Simulation summary

Within ωB97M-V/SMD//B3LYP-D4, the first transition state in the aqueous cleavage of the Si-Sb bond of SiH2(OH)-SbH2 (a cluster model of antimony-doped silicon) by F⁻ (3 further explicit waters, etchant at 1 mol/L, associative path; at this point: Si-F forms) is found to have a Wiberg index of the scissile Si–Sb bond to the leaving group of 0.96, an IAO net charge q(Si) of the central atom of 0.88 e, a charge of the departing Sb atom in the intrinsic atomic orbital basis of 0.15 e and a Wiberg bond order of the Si–F bond being formed of 0.18.
the second intermediate in the aqueous oxidation of the Si-Sb bond of SiH2(OH)-SbH2 (a cluster model of antimony-doped silicon) by peracetic acid (3 further explicit waters, etchant at 1 mol/L, multistep oxidation; at this point: with the bond whole after the oxidant has split) was studied in ωB97M-V/SMD//B3LYP-D4, where its Wiberg index of the scissile Si–Sb bond to the leaving group equals 0.69, its IAO net charge q(Si) of the central atom equals 1.02 e and its charge of the departing Sb atom in the intrinsic atomic orbital basis equals 1.13 e.
the first intermediate in the aqueous cleavage of the Si-Sb bond of SiH2(OH)-SbH2 (a cluster model of antimony-doped silicon) by HF2⁻ (3 further explicit waters, etchant at 1 mol/L, associative path; at this point: adduct) was studied in ωB97M-V/SMD//B3LYP-D4, where its Wiberg index of the scissile Si–Sb bond to the leaving group equals 0.94, its IAO net charge q(Si) of the central atom equals 0.94 e, its charge of the departing Sb atom in the intrinsic atomic orbital basis equals 0.09 e and its WBI of the newly formed Si–F bond equals 0.42.
Within ωB97M-V/SMD//B3LYP-D4, the second transition state in the aqueous cleavage of the Si-Sb bond of SiH2(OH)-SbH2 (a cluster model of antimony-doped silicon) by OH⁻ (3 further explicit waters, etchant at 1 mol/L, associative path; at this point: Si-Sb breaks) is found to have a Wiberg index of the scissile Si–Sb bond to the leaving group of 0.40, an IAO net charge q(Si) of the central atom of 1.21 e and a charge of the departing Sb atom in the intrinsic atomic orbital basis of -0.42 e.